The reaction O-H* + HfCp(NMe2)3 → O-Hf(C5H5)(NMe2)2* + HNMe2 (HfCp(NMe2)3 = (cyclopentadienyl)tris(dimethylamido)hafnium) at a full inhibitor layer of butyltrihydroxysilane (bound by Si(nBu)(OH)3 + OH* → SiC4H11O3* + H2O; 4.2 per nm²), less one molecule per cell, on amorphous HfO2 with 6.7 OH per nm² (1.19 nm² cell, gas at 10 Pa) was studied in transition-state theory on HSE06-D3(BJ)//r²SCAN+rVV10 (remark: not checked against measurements; a lower path may exist; from a constrained structure, not a true saddle; one patch of a glass that a learned potential made; the final products' energy is unknown; the reference layer relaxed to a lower form; with estimated vibrations), where its lg(r_net / s⁻¹) per site, competing pathways excluded, T = 150 °C equals -53.0, its lg(r_net / s⁻¹) per site, competing pathways excluded, T = 250 °C equals -44.3 and its lg(r_net / s⁻¹) per site, competing pathways excluded, T = 350 °C equals -38.3.
Hf incorporated on the In sublattice next to the O self-interstitial (Hf_In–O_i) in InGaZnO4 [P2/m] (cations ordered, energetically most favourable configuration at each charge) was studied in r²SCAN (remark: not checked against measurements), where its relaxation volume ΔV_rel of the +2 charge state, Fermi energy at the valence band edge equals 14.7 Å³ and its relaxation volume ΔV_rel of the +2 charge state, Fermi energy at the conduction band edge equals 21.0 Å³.
A C atom (in CH3; bonded to 3 H, and to 3 Co of the surface; one of 2 alike) of reacted GaMe3 (split into CH3Ga (on Co) and 2 × CH3 (on Co)) on clean Co(0001) (adsorbate coverage of 1.19 per nm²) was studied in RPBE ΔSCF on r²SCAN+rVV10 geometries (remark: not checked against measurements; other products may be lower), where its C 1s core-electron binding energy shift (ΔCEBE) from C attached to 3 H and one Ga in gaseous Me3Ga, with the substrate's pre-adsorption work function φ added equals -0.83 eV.
RuCl2(CO)/Ru(0001) was studied in optB88-vdW//rev-vdW-DF2 (remark: the same calculation in rev-vdW-DF2 missed its lab check; some starts fell apart, so it may be short-lived), where its ΔE_f (vs. Ru(s), CH4(g), H2O(g), HCl(g), H2(g)) equals -0.71 eV.
Ti at an interstitial site (Ti_i) in α-Ga2O3 [R-3c] was studied in r²SCAN (remark: the guest may have taken a host atom's site), where its nearest-neighbour Ti–O distance, charge state +4 equals 1.82 Å.
Within HSE06, Co incorporated on the B sublattice (CoB) in cubic BN (remark: this method missed its lab check on levels) is found to have an E_ZPL (electron capture, initial charge 0) of 3.64 eV, a d_FC (electron capture, initial charge state 0) of 0.53 eV, an average vibrational quantum for electron capture by a centre of charge 0 of 131 meV, a lower bound on the HR factor for electron capture at charge 0 of 4.1, a classical electron capture barrier for charge state 0 of 4.53 eV and a peak emission energy E_em for electron capture at charge 0 (if radiative) of 3.11 eV.
a zero-bias junction of w-Al0.67Sc0.33N(0001) with Ti-terminated TiN(111) on both sides (t = 12 cation layers, cation-ordered alloy (minority species in zigzag chains), TiN (B1) strained to lattice-match the film, abrupt monodomain model, P directed toward this interface) was studied in r²SCAN+rVV10 (remark: not checked against measurements; the electrode is strained by up to 5.6%), where its distance between the film's outermost cation plane and the first electrode plane equals 2.59 Å, its Δz_buckling (first electrode layer) equals 0.22 Å, its total Bader charge in the interface-side half of the electrode slab equals 0.01 e/nm², its mean Bader charge q_Bader of the film's outermost N equals -2.23 e and its maximum height of the film's N atoms above its outermost cation plane equals -0.51 Å.
Within LAK, Ti3AlC2 [P63/mmc] (remark: not checked against measurements) is found to have an areal ballistic conductance for transport normal to the (0001) plane of 0.168 ×10¹⁵ S/m², an areal ballistic conductance for transport normal to the (10-10) plane of 0.449 ×10¹⁵ S/m², an areal ballistic conductance for transport normal to the (11-20) plane of 0.435 ×10¹⁵ S/m², an areal ballistic conductance for transport normal to the (10-11) plane of 0.446 ×10¹⁵ S/m² and a ballistic conductance per area, mean over all planes of 0.371 ×10¹⁵ S/m².
Within HSE06 ΔSCF on r²SCAN+rVV10 geometries, an Al atom (in AlCl2; bonded to 2 Cl, and to Si of the surface) of the adsorbed product of the step Si-H* + AlCl3 → Si-AlCl2* + HCl on H-terminated Si(100)-(2×1) (one H per dimer atom) (adsorbate coverage of 0.85 per nm²) (remark: its lab check passed, but had no case like this; its calibration, in a metal, may not carry over; the product may have lower forms) is found to have an Al 2p3/2 core-level binding energy (CLBE, from the surface's pre-adsorption vacuum level, aligned to one measured peak) of 79.42 eV.
An O atom (neighbours In at 2.08 Å (which has 6 O), In at 2.10 Å (5 O), In at 2.10 Å (5 O)) in amorphous In-Ga-Zn oxide (In:Ga:Zn = 3:1:2) (defect-free, quenched sample 4, 1 eV broadening, energy scale calibrated to ZnO's measured peak) was studied in LAK with a full core hole on r²SCAN geometries (remark: such values missed their lab check; a learned potential made the glass), where its O K-edge absorption onset at a cross section of 0.25 Mb equals 530.89 eV, its O K-edge XAS intensity-weighted average energy (IWAE, 528–548 eV) equals 538.30 eV, its O K-edge XAS peak position (1st of 3 peaks) equals 532.3 eV, its O K-edge XAS peak position (peak 2 of 3) equals 535.4 eV and its energy of the 3rd of 3 peaks in the O K-edge XAS spectrum equals 539.5 eV.
Ta incorporated on the B sublattice (TaB) in cubic BAs [F-43m] (growth conditions chosen to minimise the dopant's formation energy, chemical potentials of -1.83 eV (Ta) and -0.24 eV (B) referenced to the elements) was studied in r²SCAN with HSE06 band edges (remark: not checked against measurements), where its formation energy at the VBM for charge state +2 equals 5.65 eV, its formation energy at the VBM for charge state +1 equals 5.84 eV, its formation energy at the VBM for charge state 0 equals 6.61 eV, its formation energy at the VBM for charge state -1 equals 7.89 eV, its formation energy at the VBM for charge state -2 equals 9.71 eV and its midgap formation energy equals 6.61 eV.
the gas-phase dissociative ionization e⁻ + SeH(NMe2) → SeH + NMe2⁺ + 2 e⁻ was studied in PBE0-D3(BJ)//ωB97X-D3(BJ) (remark: not checked against measurements; a ground state's spin is unsure; the ion is taken intact, though it has a lower isomer), where its thermochemical onset at 0 K equals 10.63 eV.